Relaxed structures from a DFT study of a regular Hf-O bond near the interface of orthorhombic Hf0.5Zr0.5O2(100) on amorphous Al2O3

They can include metastable forms and reference structures, such as a clean host or a free molecule. Learned potentials proposed many of the starting structures, and made any amorphous part.

A reaction's end (Al54H2Hf25O181Zr25), relaxed in r2SCAN:
287
Lattice="11.3069 0 0 0.0483 11.343 0 0 0 24.4208" pbc="T T T"
O 7.104 3.959 0.045
O 6.189 1.591 0.078
O 8.613 6.118 0.145
O 3.613 8.181 0.113
O 7.514 8.698 0.116
O 4.482 10.774 0.094
O 1.372 3.409 0.151
O 4.686 4.48 0.219
O 10.078 10.079 0.381
O 8.97 2.168 0.483
O 11.119 6.446 0.508
O 1.805 10.983 0.529
Zr 6.42 11.094 0.94
Zr 1.905 1.653 1.133
Zr 8.864 4.249 1.14
Zr 4.135 6.386 1.056
Zr 11.098 8.317 1.227
Hf 1.069 5.063 1.412
Hf 9.87 0.611 1.545
Hf 5.536 3.035 1.453
Hf 7.542 7.208 1.5
Hf 3.246 9.731 1.461
O 3.784 1.81 1.792
O 8.167 10.94 1.961
O 10.65 4.022 2.059
O 1.548 8.584 2.06
O 5.929 6.149 2.221
O 9.441 7.911 2.41
O 0.413 1.123 2.493
O 2.795 5.626 2.524
O 5.089 10.203 2.468
O 7.309 3.399 2.556
O 6.066 1.204 2.686
O 3.865 7.987 2.725
O 1.633 3.38 2.761
O 8.371 5.661 2.779
O 10.574 10.26 2.856
O 0.375 6.389 3.091
O 7.093 8.528 3.1
O 2.645 10.919 3.128
O 9.392 1.75 3.211
O 4.875 3.92 3.212
Zr 4.352 0.631 3.72
Zr 8.805 9.645 3.706
Zr 11.152 2.874 3.774
Zr 2.114 7.42 3.788
Zr 6.594 5.114 3.858
Hf 7.556 1.83 4.069
Hf 3.067 4.072 4.104
Hf 9.881 6.359 4.065
Hf 5.325 8.646 4.085
Hf 0.804 10.879 4.101
O 3.157 2.004 4.607
O 9.998 4.319 4.644
O 0.938 8.841 4.641
O 7.72 11.104 4.62
O 5.44 6.601 4.686
O 0.143 1.261 5.133
O 2.41 5.812 5.13
O 9.215 8.082 5.082
O 4.686 10.38 5.127
O 6.938 3.517 5.191
O 5.797 1.292 5.344
O 1.301 3.541 5.383
O 8.096 5.816 5.36
O 3.558 8.112 5.375
O 10.367 10.349 5.436
O 8.834 1.993 5.831
O 4.337 4.269 5.825
O 11.119 6.545 5.806
O 6.624 8.838 5.792
O 2.083 11.056 5.838
Zr 1.942 1.771 6.397
Zr 8.762 4.067 6.398
Zr 4.234 6.346 6.399
Zr 11.011 8.616 6.42
Zr 6.513 10.895 6.382
Hf 9.971 0.578 6.739
Hf 5.501 2.861 6.736
Hf 0.962 5.131 6.715
Hf 7.775 7.409 6.689
Hf 3.266 9.681 6.744
O 6.094 6.214 7.226
O 3.798 1.678 7.26
O 10.583 3.973 7.292
O 1.554 8.553 7.284
O 8.311 10.769 7.315
O 0.458 1.069 7.747
O 2.743 5.63 7.72
O 7.284 3.397 7.787
O 9.521 7.927 7.753
O 5.074 10.173 7.817
O 6.17 1.143 8.001
O 1.583 3.352 8.006
O 8.471 5.655 7.963
O 3.937 7.929 7.999
O 10.641 10.171 8.055
O 0.397 6.277 8.443
O 7.153 8.438 8.434
O 9.41 1.747 8.473
O 4.907 3.956 8.456
O 2.702 10.761 8.501
Zr 4.404 0.57 9.025
Zr 6.657 5.148 8.979
Zr 2.159 7.378 9.03
Zr 11.104 2.837 9.059
Zr 8.784 9.678 9.133
Hf 3.069 4.018 9.294
Hf 9.906 6.371 9.325
Hf 0.826 10.808 9.291
Hf 7.615 1.884 9.409
Hf 5.39 8.571 9.421
O 3.133 1.915 9.839
O 5.373 6.476 9.813
O 0.971 8.806 9.913
O 10.036 4.351 9.962
O 7.755 11.25 9.953
O 0.208 1.166 10.341
O 2.425 5.74 10.267
O 6.95 3.596 10.418
O 9.386 8.081 10.399
O 8.068 5.906 10.534
O 4.796 10.317 10.532
O 5.747 1.379 10.645
O 10.313 10.424 10.644
O 1.279 3.476 10.689
O 3.58 8.043 10.657
O 7 9.014 10.879
O 8.942 2.05 11.147
O 4.128 4.088 11.056
O 11.173 6.58 11.182
O 2.158 10.898 11.205
Zr 1.958 1.548 11.507
Zr 4.27 6.143 11.61
Zr 11.105 8.755 11.64
Zr 8.664 4.194 11.67
Zr 6.559 10.933 11.681
Hf 0.878 5.064 11.876
Hf 7.931 7.47 11.943
Hf 5.453 2.903 12.067
Hf 3.436 9.501 12.107
Hf 10.08 0.642 12.151
O 5.94 7.158 12.234
H 5.617 4.865 12.405
O 10.511 4.138 12.659
O 8.486 10.747 12.708
O 3.487 2.071 12.754
O 2.503 5.784 12.814
O 1.545 8.491 12.777
O 0.477 1.679 12.943
O 7.252 3.305 12.968
O 8.321 5.749 13.091
O 9.72 8.112 13.116
O 11.172 10.372 13.098
O 6.091 0.965 13.173
O 5.253 9.803 13.202
O 3.839 7.711 13.466
H 3.503 4.655 13.55
Al 5.665 7.936 13.847
O 7.448 8.306 13.841
O 2.893 10.448 13.885
O 9.513 1.95 13.958
Al 10.996 2.998 13.969
Al 2.139 7.184 14.048
O 1.381 3.837 14.065
Al 8.707 9.568 14.073
Al 2.819 2.771 14.222
O 4.09 4.087 14.152
Al 1.225 9.938 14.194
Al 8.003 2.711 14.395
O 0.331 6.386 14.439
Al 7.695 5.775 14.737
O 5.945 6.139 14.739
Al 10.194 7.383 14.725
Al 6.391 0.365 14.8
Al 4.224 9.979 15.011
Al 4.454 5.428 15.297
O 1.568 8.457 15.287
O 7.788 10.601 15.254
O 8.085 4.169 15.414
Al 0.939 5.011 15.447
O 2.735 5.968 15.436
O 10.034 9.081 15.397
O 6.992 1.837 15.487
O 5.284 8.553 15.497
O 2.54 1.937 15.616
O 10.779 3.925 15.616
O 0.771 10.987 15.636
O 8.944 6.62 15.734
O 5.087 11.338 15.814
O 3.231 9.971 16.518
Al 1.697 0.827 16.554
Al 11.01 9.978 16.586
Al 9.345 4.037 16.67
Al 2.206 8.666 16.947
Al 8.212 10.345 16.948
O 4.441 4.965 16.984
Al 6.134 8.188 17
Al 7.31 2.005 17.187
O 9.064 2.361 17.258
O 1.16 5.244 17.258
O 7.866 8.668 17.329
O 6.65 6.491 17.406
O 9.819 10.94 17.437
Al 2.901 5.711 17.533
Al 4.353 11.012 17.506
O 0.495 1.413 17.74
Al 8.559 6.918 17.673
O 7.302 0.32 17.765
O 3.079 7.43 17.811
O 0.715 9.197 17.817
O 2.782 0.583 17.933
O 6.424 3.248 17.879
Al 5.955 4.893 17.918
O 5.333 9.435 17.934
O 8.951 5.111 18.006
Al 10.129 1.25 18.155
O 10.328 7.176 18.258
Al 0.199 5.873 18.622
O 5.062 0.312 19.017
Al 1.635 1.103 19.207
O 3.098 5.374 19.331
Al 0.042 8.366 19.314
Al 6.892 0.116 19.48
O 1.201 7.017 19.508
Al 4.989 9.241 19.623
O 10.168 2.108 19.745
O 1.653 2.866 19.746
O 5.862 4.968 19.677
O 7.966 6.844 19.722
O 10.823 4.741 19.78
Al 3.044 7.278 19.799
O 4.979 7.501 19.879
O 3.216 9.232 19.866
Al 9.014 5.155 19.964
O 0.519 11.21 19.995
O 8.726 0.167 20.08
O 9.825 8.925 20.139
O 4.434 2.856 20.321
O 8.107 3.708 20.313
Al 3.033 3.897 20.255
O 6.782 1.653 20.357
Al 0.051 3.202 20.405
Al 6.297 6.489 20.356
O 6.412 10.019 20.358
Al 4.439 1.099 20.455
Al 6.258 3.398 20.473
O 2.751 0.583 20.557
Al 8.575 1.975 20.633
Al 10.229 10.619 20.671
Al 2.047 10.269 20.769
O 0.823 8.959 20.979
Al 8.899 7.721 21.147
O 9.3 6.008 21.566
O 3.025 7.186 21.812
O 2.498 4.301 21.944
O 5.007 0.308 21.97
O 7.734 8.725 22.047
O 0.194 2.748 22.109
O 6.41 6.268 22.087
Al 6.327 10.303 22.109
O 6.211 3.532 22.281
O 8.721 2.07 22.399
O 0.455 6.357 22.435
Al 0.268 8.118 22.409
O 2.775 10.113 22.435
O 10.295 10.581 22.42
Al 2.115 5.908 22.65
O 5.29 8.905 22.56
Al 3.586 8.568 22.811
Al 1.772 2.977 22.908
O 9.862 8 22.896
Al 3.645 0.153 23.111
Al 6.583 7.792 23.123
Al 10.048 6.003 23.29
O 2.726 1.609 23.393
Al 7.271 2.494 23.384
Al 10.17 2.462 23.419
Al 6.042 4.987 23.41
Al 8.846 9.594 23.413
O 7.437 10.884 23.387
O 10.025 4.222 23.762
O 0.816 8.935 23.832
Al 0.253 10.681 23.825
O 11.144 1.101 24.233
O 5.912 6.691 24.339
O 2.408 5.842 24.376

A reaction's end (Al54H2Hf25O181Zr25), relaxed in HSE06:
287
Lattice="11.3069 0 0 0.0483 11.343 0 0 0 24.4208" pbc="T T T"
O 7.12 3.976 0.044
O 6.212 1.61 0.086
O 3.624 8.186 0.105
O 7.547 8.683 0.093
O 4.49 10.791 0.082
O 1.391 3.404 0.156
O 4.711 4.506 0.221
O 8.639 6.114 0.16
O 10.083 10.083 0.38
O 8.983 2.195 0.477
O 11.145 6.469 0.505
O 1.815 11.002 0.507
Zr 6.418 11.124 0.934
Zr 4.154 6.396 1.044
Zr 1.92 1.651 1.121
Zr 8.877 4.258 1.138
Zr 11.11 8.323 1.217
Hf 1.086 5.076 1.406
Hf 3.254 9.744 1.448
Hf 9.876 0.628 1.539
Hf 5.547 3.055 1.454
Hf 7.564 7.222 1.493
O 3.785 1.841 1.792
O 8.162 10.973 1.949
O 10.657 4.063 2.067
O 1.544 8.623 2.062
O 5.936 6.198 2.227
O 9.459 7.937 2.407
O 0.423 1.157 2.476
O 2.805 5.659 2.509
O 5.094 10.231 2.451
O 7.314 3.427 2.551
O 6.06 1.234 2.696
O 3.863 8.018 2.723
O 1.633 3.417 2.777
O 8.375 5.682 2.785
O 10.561 10.307 2.862
O 0.391 6.43 3.082
O 7.109 8.564 3.086
O 2.657 10.965 3.103
O 9.405 1.792 3.196
O 4.89 3.968 3.203
Zr 4.355 0.647 3.713
Zr 8.803 9.668 3.695
Zr 11.157 2.904 3.767
Zr 2.121 7.443 3.775
Zr 6.6 5.142 3.85
Hf 7.569 1.856 4.065
Hf 3.083 4.098 4.103
Hf 9.896 6.381 4.063
Hf 5.339 8.662 4.074
Hf 0.813 10.909 4.088
O 3.204 2.038 4.619
O 0.969 8.877 4.642
O 7.747 11.133 4.62
O 10.032 4.354 4.657
O 5.469 6.632 4.696
O 0.167 1.296 5.111
O 2.43 5.841 5.11
O 9.234 8.115 5.074
O 4.708 10.404 5.102
O 6.953 3.549 5.171
O 5.826 1.309 5.366
O 1.333 3.559 5.4
O 8.114 5.842 5.369
O 3.575 8.136 5.371
O 10.399 10.381 5.434
O 8.863 2.047 5.811
O 4.365 4.316 5.827
O 11.149 6.59 5.795
O 6.647 8.877 5.784
O 2.113 11.108 5.816
Zr 1.967 1.798 6.393
Zr 8.762 4.096 6.4
Zr 4.243 6.377 6.396
Zr 11.023 8.643 6.392
Zr 6.524 10.912 6.378
Hf 9.992 0.628 6.713
Hf 5.507 2.887 6.734
Hf 0.976 5.157 6.712
Hf 7.777 7.434 6.7
Hf 3.272 9.71 6.73
O 6.092 6.282 7.246
O 3.794 1.738 7.295
O 10.593 4.007 7.296
O 1.547 8.611 7.292
O 8.326 10.846 7.305
O 0.469 1.127 7.716
O 7.276 3.427 7.744
O 2.745 5.683 7.694
O 9.539 7.967 7.747
O 5.063 10.22 7.78
O 6.154 1.168 8.03
O 1.624 3.406 8.046
O 8.463 5.687 7.976
O 3.911 7.971 7.992
O 10.656 10.217 8.026
O 0.399 6.313 8.437
O 7.185 8.536 8.437
O 9.422 1.788 8.469
O 4.918 4 8.477
O 2.707 10.83 8.483
Zr 4.405 0.591 9.036
Zr 11.126 2.875 9.037
Zr 6.644 5.17 9
Zr 2.14 7.393 8.997
Zr 8.861 9.723 9.07
Hf 9.902 6.401 9.34
Hf 0.843 10.823 9.285
Hf 7.625 1.86 9.407
Hf 3.118 4.012 9.357
Hf 5.404 8.585 9.393
O 5.4 6.547 9.818
O 3.223 1.98 9.935
O 0.962 8.822 9.912
O 10.096 4.379 9.988
O 7.739 11.183 9.969
O 2.475 5.744 10.227
O 0.221 1.203 10.282
O 7.054 3.602 10.327
O 9.322 8.127 10.401
O 8.088 5.896 10.532
O 4.765 10.343 10.494
O 10.33 10.444 10.621
O 5.761 1.358 10.71
O 1.329 3.491 10.711
O 3.549 8.07 10.653
O 6.805 8.909 10.991
O 8.913 2.035 11.151
O 4.385 4.247 11.223
O 11.144 6.624 11.163
O 2.132 10.936 11.179
Zr 1.888 1.567 11.516
Zr 8.64 4.17 11.64
Zr 4.118 6.287 11.626
Zr 11.078 8.766 11.635
Zr 6.531 10.868 11.69
Hf 0.812 5.065 11.88
Hf 7.892 7.427 11.947
Hf 3.402 9.548 12.103
Hf 10.022 0.622 12.165
Hf 5.335 2.736 12.218
O 5.918 6.854 12.325
O 10.465 4.136 12.645
O 2.369 5.938 12.718
O 8.454 10.693 12.7
O 3.422 1.989 12.753
O 1.519 8.544 12.777
O 0.398 1.656 12.912
O 7.111 3.39 12.95
O 8.33 5.718 13.083
O 9.691 8.097 13.11
O 11.134 10.363 13.097
O 6.115 0.917 13.203
O 5.215 9.798 13.166
O 3.83 7.713 13.425
O 7.404 8.266 13.816
O 9.441 1.984 13.893
Al 10.979 2.994 13.935
O 1.376 3.888 13.902
Al 5.645 7.806 13.877
O 2.88 10.443 13.889
Al 2.122 7.171 14.036
O 4.41 3.801 14.148
Al 8.686 9.518 14.069
Al 2.886 2.905 14.181
Al 1.21 9.917 14.184
Al 7.932 2.738 14.348
O 0.323 6.383 14.448
Al 7.698 5.752 14.731
Al 10.19 7.366 14.719
Al 6.413 0.338 14.832
O 5.945 6.085 14.774
Al 4.231 9.941 14.987
Al 4.486 5.188 15.195
O 2.766 5.826 15.347
O 1.588 8.429 15.278
O 7.796 10.563 15.255
O 8.113 4.152 15.397
Al 0.975 4.981 15.392
O 10.043 9.059 15.383
O 7.013 1.821 15.483
O 2.31 2.072 15.517
O 5.295 8.526 15.478
O 10.818 3.886 15.575
O 0.772 10.966 15.627
O 8.935 6.614 15.717
O 5.082 11.306 15.787
Al 1.641 0.884 16.503
O 3.259 9.925 16.504
Al 9.385 4.005 16.645
Al 11.016 9.958 16.58
H 4.139 2.228 16.725
Al 2.215 8.648 16.938
O 4.473 4.951 16.954
Al 6.143 8.169 16.986
Al 8.22 10.325 16.952
Al 7.355 2.013 17.174
H 4.697 2.438 17.169
O 1.174 5.248 17.214
O 9.104 2.338 17.253
O 7.876 8.65 17.319
O 6.679 6.488 17.417
O 9.825 10.911 17.435
Al 2.929 5.681 17.474
Al 4.345 11.002 17.475
O 7.316 0.322 17.748
O 0.473 1.398 17.746
Al 8.576 6.898 17.659
O 2.757 0.581 17.85
O 3.088 7.398 17.773
O 0.724 9.176 17.803
O 6.533 3.289 17.881
Al 5.968 4.903 17.906
O 5.359 9.431 17.918
O 9.014 5.097 17.977
Al 10.118 1.211 18.191
O 10.339 7.17 18.253
Al 0.217 5.864 18.587
O 5.057 0.311 18.988
Al 1.637 1.081 19.169
O 3.106 5.353 19.293
Al 0.053 8.349 19.304
Al 6.889 0.121 19.458
O 1.216 7.007 19.486
Al 5.001 9.23 19.602
O 1.671 2.842 19.739
O 5.862 4.96 19.671
O 7.99 6.818 19.719
O 10.182 2.111 19.759
O 10.856 4.737 19.766
Al 3.058 7.254 19.756
O 3.226 9.209 19.837
O 4.998 7.492 19.861
O 8.753 0.175 20.038
Al 9.047 5.15 19.951
O 0.525 11.192 19.98
O 9.84 8.912 20.137
Al 3.044 3.888 20.236
O 6.798 1.652 20.344
O 4.447 2.847 20.316
O 8.124 3.714 20.317
Al 6.315 6.478 20.344
Al 4.441 1.09 20.433
Al 0.075 3.198 20.397
O 6.406 10.035 20.351
O 2.762 0.552 20.503
Al 6.276 3.4 20.471
Al 8.588 1.982 20.63
Al 2.061 10.247 20.743
Al 10.24 10.604 20.659
O 0.834 8.947 20.97
Al 8.915 7.708 21.141
O 9.331 6.004 21.56
O 3.044 7.179 21.801
O 2.503 4.301 21.927
O 5 0.313 21.957
O 7.748 8.725 22.027
O 0.205 2.762 22.109
O 6.428 6.272 22.079
Al 6.319 10.31 22.103
O 6.229 3.54 22.282
O 8.729 2.074 22.399
O 0.474 6.367 22.441
Al 0.275 8.124 22.405
O 2.79 10.103 22.412
O 10.291 10.572 22.411
Al 2.132 5.911 22.639
O 5.303 8.903 22.554
Al 3.6 8.561 22.797
Al 1.78 2.986 22.905
O 9.87 7.995 22.893
Al 3.64 0.15 23.097
Al 6.602 7.796 23.109
Al 10.067 6.01 23.287
O 2.725 1.61 23.38
Al 7.29 2.514 23.387
Al 10.18 2.478 23.413
Al 6.063 4.999 23.405
Al 8.848 9.589 23.402
O 7.422 10.874 23.392
O 10.043 4.233 23.772
O 0.814 8.949 23.829
Al 0.242 10.686 23.816
O 11.138 1.103 24.224
O 5.931 6.699 24.332
O 2.434 5.838 24.366

A reaction's end (Al54H2Hf25O181Zr25), relaxed in HSE06:
287
Lattice="11.3069 0 0 0.0483 11.343 0 0 0 24.4208" pbc="T T T"
O 6.221 1.606 0.094
O 7.122 3.982 0.063
O 3.631 8.189 0.1
O 7.532 8.695 0.093
O 4.494 10.791 0.08
O 1.402 3.411 0.164
O 4.712 4.505 0.226
O 8.642 6.118 0.161
O 10.083 10.09 0.376
O 8.967 2.192 0.456
O 11.147 6.474 0.512
O 1.815 11.005 0.509
Zr 6.424 11.115 0.935
Zr 4.158 6.397 1.044
Zr 1.926 1.654 1.126
Zr 8.883 4.263 1.142
Zr 11.113 8.335 1.214
Hf 1.089 5.079 1.41
Hf 3.256 9.743 1.445
Hf 9.878 0.629 1.537
Hf 5.553 3.051 1.457
Hf 7.566 7.226 1.49
O 3.792 1.838 1.795
O 8.17 10.972 1.946
O 10.662 4.053 2.067
O 1.55 8.613 2.06
O 5.943 6.198 2.229
O 9.466 7.934 2.403
O 5.099 10.223 2.443
O 0.428 1.153 2.478
O 2.814 5.652 2.511
O 7.323 3.421 2.56
O 6.068 1.227 2.695
O 3.869 8.011 2.72
O 1.64 3.412 2.777
O 8.382 5.681 2.785
O 10.572 10.3 2.853
O 0.401 6.412 3.093
O 7.119 8.562 3.083
O 2.664 10.956 3.101
O 9.412 1.787 3.192
O 4.9 3.963 3.207
Zr 4.366 0.636 3.712
Zr 8.818 9.656 3.696
Zr 11.167 2.896 3.768
Zr 2.131 7.43 3.775
Zr 6.611 5.133 3.851
Hf 7.577 1.847 4.066
Hf 3.091 4.087 4.105
Hf 9.904 6.369 4.068
Hf 5.349 8.648 4.071
Hf 0.823 10.898 4.086
O 3.208 2.026 4.615
O 0.983 8.864 4.642
O 7.76 11.123 4.613
O 10.036 4.341 4.66
O 5.481 6.617 4.702
O 0.177 1.284 5.114
O 2.441 5.83 5.118
O 9.246 8.102 5.071
O 4.718 10.386 5.09
O 6.964 3.538 5.183
O 5.832 1.295 5.351
O 1.338 3.55 5.399
O 8.125 5.828 5.372
O 3.587 8.116 5.37
O 10.413 10.366 5.427
O 8.875 2.032 5.815
O 4.373 4.296 5.826
O 11.158 6.574 5.8
O 6.66 8.859 5.775
O 2.122 11.092 5.814
Zr 1.978 1.786 6.389
Zr 8.777 4.084 6.405
Zr 4.251 6.357 6.399
Zr 11.04 8.627 6.394
Zr 6.537 10.894 6.369
Hf 10.011 0.609 6.709
Hf 5.526 2.869 6.73
Hf 0.989 5.147 6.721
Hf 7.781 7.419 6.703
Hf 3.273 9.684 6.724
O 3.809 1.716 7.284
O 10.605 3.997 7.306
O 6.099 6.259 7.255
O 1.561 8.577 7.294
O 8.346 10.824 7.289
O 0.49 1.109 7.725
O 2.762 5.658 7.708
O 9.55 7.945 7.74
O 7.305 3.395 7.768
O 5.064 10.199 7.755
O 6.177 1.137 7.996
O 1.643 3.38 8.034
O 8.463 5.668 7.982
O 3.922 7.946 8
O 10.68 10.198 8.022
O 0.414 6.295 8.448
O 7.188 8.519 8.429
O 9.458 1.761 8.469
O 4.94 3.98 8.452
O 2.713 10.806 8.479
Zr 4.415 0.546 8.998
Zr 11.161 2.854 9.039
Zr 6.64 5.152 9.009
Zr 2.164 7.378 9.028
Zr 8.877 9.696 9.057
Hf 3.139 4.012 9.346
Hf 9.91 6.385 9.335
Hf 0.855 10.816 9.299
Hf 7.656 1.831 9.376
Hf 5.406 8.537 9.412
O 5.426 6.519 9.84
O 3.282 1.963 9.942
O 0.983 8.818 9.925
O 7.777 11.163 9.942
O 10.124 4.358 10.002
O 2.481 5.719 10.239
O 0.256 1.197 10.314
O 6.992 3.542 10.377
O 9.319 8.109 10.388
O 8.098 5.848 10.542
O 4.784 10.309 10.481
O 5.809 1.281 10.615
O 10.35 10.434 10.613
O 1.359 3.468 10.687
O 3.561 8.042 10.675
O 6.836 8.893 10.977
O 8.92 2.035 11.137
O 4.41 4.224 11.134
O 11.123 6.619 11.147
O 2.181 10.955 11.187
Zr 1.959 1.579 11.53
Zr 11.076 8.761 11.637
Zr 8.673 4.153 11.652
Zr 4.113 6.207 11.726
Zr 6.564 10.824 11.664
Hf 0.802 5.059 11.837
Hf 5.469 2.701 11.985
Hf 7.889 7.402 11.958
Hf 3.419 9.522 12.112
Hf 10.068 0.633 12.156
O 5.921 6.89 12.34
O 3.502 2.216 12.747
O 10.484 4.127 12.661
O 2.244 6.052 12.675
O 8.469 10.711 12.677
O 1.506 8.59 12.786
O 0.455 1.675 12.911
O 7.109 3.391 12.951
O 6.106 0.929 13.125
O 8.345 5.703 13.101
O 9.686 8.098 13.094
O 11.123 10.384 13.095
O 5.229 9.82 13.172
H 4.316 5.12 13.406
O 3.814 7.753 13.465
O 7.409 8.288 13.8
O 9.476 1.984 13.873
O 1.412 3.926 13.93
Al 5.653 7.82 13.899
O 2.878 10.479 13.884
Al 11.026 2.989 13.96
Al 2.089 7.204 14.05
Al 8.681 9.537 14.049
Al 1.206 9.944 14.181
Al 7.961 2.727 14.332
Al 2.838 2.855 14.251
O 0.283 6.413 14.484
Al 10.149 7.373 14.718
Al 6.378 0.336 14.766
Al 7.712 5.729 14.753
O 5.998 6.13 14.844
O 4.405 3.445 14.946
Al 4.205 9.968 14.998
Al 4.448 5.28 15.099
O 7.753 10.565 15.218
O 2.711 5.88 15.346
O 1.576 8.464 15.284
O 7.023 1.797 15.431
O 8.142 4.124 15.401
Al 0.957 5.022 15.403
O 9.998 9.061 15.369
O 2.127 1.973 15.462
O 5.283 8.566 15.49
O 10.829 3.877 15.595
O 0.724 10.94 15.636
O 8.919 6.615 15.735
O 5 0.026 15.772
H 4.62 3.014 15.784
Al 1.57 0.836 16.544
O 3.226 9.98 16.519
Al 10.962 9.942 16.577
Al 9.396 3.975 16.671
O 4.446 5.088 16.927
Al 2.185 8.691 16.941
Al 8.173 10.328 16.916
Al 6.121 8.171 16.997
Al 7.317 2.016 17.134
O 1.159 5.271 17.227
O 9.059 2.329 17.317
O 7.849 8.658 17.311
O 9.771 10.894 17.412
Al 2.907 5.742 17.462
O 6.672 6.502 17.463
Al 4.331 11.038 17.48
O 7.264 0.325 17.709
O 6.35 3.262 17.704
Al 8.556 6.9 17.657
O 2.771 0.678 17.849
O 0.408 1.329 17.797
O 3.057 7.454 17.789
O 0.693 9.2 17.812
Al 5.918 4.914 17.874
O 5.339 9.456 17.92
O 9.008 5.094 17.981
Al 10.039 1.152 18.287
O 10.318 7.186 18.259
Al 0.204 5.888 18.593
O 5.045 0.35 18.988
Al 1.619 1.112 19.183
O 3.101 5.386 19.293
Al 11.34 8.365 19.307
Al 6.868 0.151 19.42
O 1.2 7.03 19.495
O 5.866 4.938 19.648
Al 5.005 9.24 19.607
O 1.675 2.876 19.734
O 7.989 6.822 19.731
O 10.198 2.175 19.791
O 10.853 4.777 19.786
Al 3.045 7.278 19.758
O 8.824 0.236 19.908
O 4.997 7.501 19.857
O 3.231 9.233 19.858
Al 9.042 5.17 19.952
O 0.526 11.209 20.012
O 9.824 8.93 20.146
Al 3.05 3.919 20.232
O 6.823 1.668 20.325
O 4.445 2.864 20.346
O 8.101 3.743 20.306
Al 6.306 6.466 20.324
O 6.423 10.066 20.338
Al 4.42 1.107 20.438
Al 0.091 3.246 20.415
O 2.748 0.573 20.509
Al 6.266 3.408 20.511
Al 8.602 2.031 20.618
Al 10.247 10.614 20.661
Al 2.053 10.265 20.754
O 0.821 8.965 20.975
Al 8.906 7.713 21.147
O 9.32 6.011 21.575
O 3.032 7.199 21.801
O 4.998 0.322 21.95
O 2.513 4.321 21.93
O 7.737 8.728 22.027
O 0.227 2.787 22.121
O 6.402 6.266 22.068
Al 6.317 10.322 22.095
O 6.249 3.529 22.308
O 8.746 2.083 22.385
O 0.47 6.373 22.447
Al 0.27 8.129 22.405
O 2.783 10.122 22.42
O 10.266 10.593 22.41
O 5.296 8.914 22.537
Al 2.131 5.926 22.643
Al 3.594 8.576 22.794
Al 1.802 3.004 22.914
O 9.866 8.008 22.896
Al 3.645 0.161 23.102
Al 6.587 7.797 23.098
Al 10.066 6.015 23.292
O 2.739 1.623 23.389
Al 7.331 2.507 23.423
Al 10.195 2.485 23.405
Al 6.066 4.996 23.412
Al 8.841 9.596 23.401
O 7.423 10.884 23.38
O 10.045 4.237 23.777
O 0.812 8.959 23.824
Al 0.24 10.695 23.812
O 11.141 1.112 24.224
O 5.937 6.699 24.33
O 2.435 5.846 24.369
